(11-20)-oriented BaSrPtZn surface (No. 160), 6.7-Å-thick slab by hybrid DFT (HSE06) → calculated bandgap 0.00 eV
(100)-oriented RhPt8Pd2 surface (No. 12), 20.3-Å-thick slab by r²SCAN+SOC → D(E) averaged from about 0.2 eV below to about 0.2 eV above EF 1.566 states/eV per atom
LaYO3 (No. 148) by MACE-MPA-0 (machine-learned potential) → cell volume per atom 16.4 Å³ per atom
(010)-oriented Pb3Sn2S2Te3 surface (No. 8), 6.5-Å-thick slab by DFT (r2SCAN) (remark: doubtful: it includes the strain energy of another functional's geometry) → surface energy σ 0.39 J/m^2
(11-20)-oriented CdInPSe surface (No. 160), 10.5-Å-thick slab by r²SCAN+D4 → conduction band minimum below the vacuum level 4.12 eV
(100)-oriented BeZn3S4 surface (No. 121), 7.8-Å-thick slab by vdW-DF2 → ionization energy 6.61 eV
(100)-oriented SmMnSi surface (No. 129), 3.9-Å-thick slab by DFT (PBEsol) → magnetic moment 3.00 μB/atom
Ta3W3Mo2 (No. 2), Mo_Ta^{0} defect (next to 2 Mo and 6 W), 32-atom supercell by hybrid DFT (HSE06) → D(E) averaged from about 0.4 eV below to about 0.4 eV above EF 0.402 states/eV per atom
CaCuAs (No. 157), Vac_As^{0} defect (next to 6 Ca and 3 Cu), 27-atom supercell by DFT (PBEsol) → calculated E_LUMO − E_HOMO 0.000 eV
(100)-oriented YZrGe surface (No. 129), 16.5-Å-thick slab by HSE12s → calculated bandgap 0.00 eV
Hf3Cu (P4/mmm), (110) surface, 8.8 Å film by rVV10 (remark: doubtful: it includes the strain energy of another functional's geometry) → surface energy σ 1.96 J/m^2
Li2Tl (Cmcm) by DFT (PBEsol) → D(E) averaged from about 0.4 eV below to about 0.4 eV above EF 0.290 states/eV per atom
(110)-oriented Y3ScIn4 surface (No. 123), 7.7-Å-thick slab by DFT (PBEsol) → surface energy σ 1.06 J/m^2
InAlSe2 (No. 160) by DFT (r2SCAN) → shear modulus (VRH average) 28.37 GPa, isotropic Young's modulus in the Voigt–Reuss–Hill (VRH) scheme 71.25 GPa, elastic stiffness c11 94.45 GPa, elastic stiffness c12 32.73 GPa, elastic stiffness c13 23.92 GPa, elastic stiffness c33 88.48 GPa
SrMg2Rh (Cmcm) by DFT (LDA) (remark: doubtful: it includes the strain energy of another functional's geometry) → formation energy per atom -0.30 eV per atom
Cs2Cd2SPo2 (C2/m), (010) surface, 4.7 Å film by hybrid DFT (HSE06) → ⟨dNN⟩ 2.860 Å, height difference between the highest and lowest nuclei in the film 3.135 Å, shortest interatomic distance 2.433 Å
Sc4RuCu (No. 123) by PBEsol+DMFT → maximum long-time d-shell magnetic moment in the paramagnetic phase 0.000 μ_B, largest equal-time local magnetic moment of any d shell 1.435 μ_B, m*/m_band 1.005
W3VSe8 (No. 187), I_Se defect (site 3 of 4), substituted fraction x = 1/24 by r²SCAN+D3(BJ) → D(E) averaged from about 0.4 eV below to about 0.4 eV above EF 0.202 states/eV per atom, spin polarization around the Fermi energy -21.55 %, net spin magnetisation per cell 2.684 μ_B, largest local magnetic moment (spin contribution) 0.953 μ_B
BaSr2Si3O9 (No. 160) by DFT (PBEsol) → ΔE_mix vs. R-3m BaSiO3 and R-3m SrSiO3 12.08 meV atom⁻¹
NbVMoSi (No. 40) by r²SCAN+SOC → cell volume per atom 14.6 Å³ per atom
Ir3Co11 (No. 187) by rVV10 (remark: doubtful: it includes the strain energy of another functional's geometry) → formation energy per atom 0.11 eV per atom
RbCuO2 (Cmcm), (100) surface, 12.1 Å film by LDA+U (remark: doubtful: it includes the strain energy of another functional's geometry) → surface energy σ 0.28 J/m^2
Ru2Ni5Ge2Si2 (P3m1) by HISS → D(E) averaged from about 0.4 eV below to about 0.4 eV above EF 0.256 states/eV per atom
Mg2LaPd (No. 63), Cd_Mg defect, substituted fraction x = 1/12 by PBEsol+SOC → substitution energy E_sub -0.23 eV
Hf2Nb2VC5 (R-3m), Mo substituting for Nb, 1 in 8 by r²SCAN+D3(BJ) (remark: doubtful: the cells may differ in a second way, such as a distortion that only some of them made, so their differences needn't come from the stated change) → D(E) averaged from about 0.4 eV below to about 0.4 eV above EF 0.292 states/eV per atom
LaCrCl5F (No. 107) by r²SCAN+rVV10 → formation energy per atom -2.28 eV per atom
Cd3TeSe2 (No. 5) by bond-order (force field) (remark: doubtful: it relaxed to a cell whose proportions differ from the given one's by over 8%) → cell volume per atom 26.4 Å³ per atom
CsRb3K2As2 (No. 156), Sn_As defect (next to 1 Cs, 3 K and 7 Rb), substituted fraction x = 1/8 by TM (remark: doubtful: it includes the strain energy of another functional's geometry) → substitution energy E_sub 1.40 eV
Ti4IrCu, (110) film, about 8 Å thick by HISS → calculated bandgap 0.00 eV
KCr3S5 (C2/m), Cd substituting for Cr (site 1 of 4), 1 in 12 by PBEsol+U (remark: not the ground state; doubtful: the moment doesn't fit the electron count, so bands are partly filled on this k-mesh) → calculated largest energy gap near the Fermi level 0.482 eV, calculated E_LUMO − E_HOMO 0.000 eV
Sr2Pd4PSb3 (No. 115), As_P defect, substituted fraction x = 1/4 by r²SCAN+rVV10+SOC (remark: doubtful: it includes the strain energy of another functional's geometry) → substitution energy E_sub -0.30 eV
U2SbN2 (P-3m1), (11-20) surface, 5.7 Å film by MACE-MPA-0 (machine-learned potential) → surface energy σ 1.08 J/m^2